{"compound": "MoOI3/MoSi2(110) (tetragonal phase, Mo/Si-terminated)", "method": "detailed balance with unit sticking on rev-vdW-DF2", "remark": "this method missed its lab check on binding energies", "log10 of the desorption rate constant in s⁻¹ at 200 °C": -38.3, "log10 of the desorption rate constant in s⁻¹ at 300 °C": -28.2, "log10 of the desorption rate constant in s⁻¹ at 400 °C": -21.2}
{"compound": "Ni(PF3)4 on Al/Ni-terminated NiAl(110)", "method": "detailed balance with unit sticking on r2SCAN+rVV10//rev-vdW-DF2", "remark": "the same calculation in rev-vdW-DF2 missed its lab check on binding energies", "log10 of the desorption rate constant in s⁻¹ at 200 °C": 12.1, "log10 of the desorption rate constant in s⁻¹ at 300 °C": 12.9, "log10 of the desorption rate constant in s⁻¹ at 400 °C": 13.4}
{"compound": "HN(CH3)2 adsorbed on Al/Ru-terminated RuAl(110)", "method": "detailed balance with unit sticking on optB88-vdW//rev-vdW-DF2", "remark": "the same calculation in rev-vdW-DF2 missed its lab check on binding energies", "log10 of the desorption rate constant in s⁻¹ at 200 °C": 4.1, "log10 of the desorption rate constant in s⁻¹ at 300 °C": 6.3, "log10 of the desorption rate constant in s⁻¹ at 400 °C": 7.8}
{"compound": "CO on the θ-CuAl2(101) surface terminated by Al and Cu", "method": "detailed balance with unit sticking on r2SCAN+rVV10//rev-vdW-DF2", "remark": "the same calculation in rev-vdW-DF2 missed its lab check on binding energies", "log10 of the desorption rate constant in s⁻¹ at 200 °C": 8.9, "log10 of the desorption rate constant in s⁻¹ at 300 °C": 10.2, "log10 of the desorption rate constant in s⁻¹ at 400 °C": 11.1}
{"compound": "cyclo[C(CH2)CHCHCHCH] adsorbed on Rh(100)", "method": "detailed balance with unit sticking on optB88-vdW//rev-vdW-DF2", "remark": "the same calculation in rev-vdW-DF2 missed its lab check on binding energies", "log10 of the desorption rate constant in s⁻¹ at 200 °C": -22.8, "log10 of the desorption rate constant in s⁻¹ at 300 °C": -15.6, "log10 of the desorption rate constant in s⁻¹ at 400 °C": -10.6}
{"compound": "CH3F adsorbed on Co/Si-terminated CoSi2(110)", "method": "detailed balance with unit sticking on rev-vdW-DF2", "remark": "this method missed its lab check on binding energies", "log10 of the desorption rate constant in s⁻¹ at 200 °C": 12.1, "log10 of the desorption rate constant in s⁻¹ at 300 °C": 12.4, "log10 of the desorption rate constant in s⁻¹ at 400 °C": 12.6}
{"compound": "CH2CHCHCCH2 adsorbed on Al/Cu-terminated η2-CuAl(001) (axes b < c < a)", "method": "detailed balance with unit sticking on rev-vdW-DF2", "remark": "this method missed its lab check on binding energies", "log10 of the desorption rate constant in s⁻¹ at 200 °C": -7.5, "log10 of the desorption rate constant in s⁻¹ at 300 °C": -2.8, "log10 of the desorption rate constant in s⁻¹ at 400 °C": 0.4}
{"compound": "adsorbed SiF3CH3 on the silicon-terminated (210) surface of HfSi (indexed with b < c < a)", "method": "detailed balance with unit sticking on rev-vdW-DF2", "remark": "this method missed its lab check on binding energies", "log10 of the desorption rate constant in s⁻¹ at 200 °C": 10.6, "log10 of the desorption rate constant in s⁻¹ at 300 °C": 11.4, "log10 of the desorption rate constant in s⁻¹ at 400 °C": 12.0}
{"compound": "I* on Al-terminated Ni2Al3(10-11) (* = surface-bound atom)", "method": "detailed balance with unit sticking on RPBE//rev-vdW-DF2", "remark": "the same calculation in rev-vdW-DF2 missed its lab check on binding energies", "log10 of the desorption rate constant in s⁻¹ at 200 °C": -17.1, "log10 of the desorption rate constant in s⁻¹ at 300 °C": -11.7, "log10 of the desorption rate constant in s⁻¹ at 400 °C": -7.9}
{"compound": "Mo(CH2CHCHCH2)3/Mo(110)", "method": "detailed balance with unit sticking on RPBE//rev-vdW-DF2", "remark": "the same calculation in rev-vdW-DF2 missed its lab check on binding energies; some starts fell apart, so it may be short-lived", "log10 of the desorption rate constant in s⁻¹ at 200 °C": -21.0, "log10 of the desorption rate constant in s⁻¹ at 300 °C": -13.9, "log10 of the desorption rate constant in s⁻¹ at 400 °C": -9.0}
{"compound": "cyclo[C(CH2CH3)(SiI3)CHCHCHCH] ring on Ni/Si-terminated NiSi(010) with lattice constants b < a < c", "method": "detailed balance with unit sticking on rev-vdW-DF2", "remark": "this method missed its lab check on binding energies", "log10 of the desorption rate constant in s⁻¹ at 200 °C": -2.0, "log10 of the desorption rate constant in s⁻¹ at 300 °C": 1.9, "log10 of the desorption rate constant in s⁻¹ at 400 °C": 4.7}
{"compound": "AlCl on aluminum-terminated D0₂₃-structured ZrAl3(110)", "method": "detailed balance with unit sticking on rev-vdW-DF2", "remark": "this method missed its lab check on binding energies; some starts fell apart, so it may be short-lived", "log10 of the desorption rate constant in s⁻¹ at 200 °C": -3.5, "log10 of the desorption rate constant in s⁻¹ at 300 °C": -0.2, "log10 of the desorption rate constant in s⁻¹ at 400 °C": 2.0}
{"compound": "CO/Ir(100)", "method": "detailed balance with unit sticking on rev-vdW-DF2", "remark": "this method missed its lab check on binding energies", "log10 of the desorption rate constant in s⁻¹ at 200 °C": -7.5, "log10 of the desorption rate constant in s⁻¹ at 300 °C": -3.5, "log10 of the desorption rate constant in s⁻¹ at 400 °C": -0.7}
{"compound": "Pt(CH3)2(CO)2/Pt(111)", "method": "detailed balance with unit sticking on r2SCAN+rVV10//rev-vdW-DF2", "remark": "the same calculation in rev-vdW-DF2 missed its lab check on binding energies", "log10 of the desorption rate constant in s⁻¹ at 200 °C": -15.4, "log10 of the desorption rate constant in s⁻¹ at 300 °C": -9.6, "log10 of the desorption rate constant in s⁻¹ at 400 °C": -5.5}